AlTaF₆ [Fm3̄m] / SevenNet-l3i5 (machine-learned potential) / lowest Γ-point phonon frequency excluding acoustic modes (imaginary reported as negative): -62.54 1/cm
YRbSe₂ [R3̄m], constrained to the RbScSe₂ lattice / HSE06 / calculated min. direct gap: 3.307 eV